Simulation summary

LDA on r²SCAN+rVV10 geometries run on a free-standing (011) film of 8 cation layers cut from polar orthorhombic (Pca21) HfO2, polar axis c, with 5 H2O taken up on each face per 37 Å² cell (remark: not checked against measurements; includes the effect of the field from its faces' net charge) finished: slab energy in excess of the bulk crystal and free H2O at 0 K, divided by the total area of both surfaces = -1.319 J m⁻², relative energy ΔE taking the bulk m-phase (P21/c) and isolated H2O at 0 K as zero = -333.6 meV per cation